First-principles data

junction between In0.25Ga0.75N and Al0.6875Ga0.3125N grown on GaN(0001)
functional: HSE06 with spin–orbit coupling
electron barrier from the first layer into the second: 1.48 eV
theoretical first layer's gap: 2.30 eV
theoretical second layer's gap: 4.45 eV

junction between GaAs0.5Sb0.5 and AlAs grown on In0.045Ga0.955As(001)
functional: HSE06 with spin–orbit coupling
electron barrier from the first layer into the second: -0.116 eV
hole barrier from the first layer into the second: 1.24 eV
theoretical first layer's gap: 0.863 eV
theoretical second layer's gap: 1.98 eV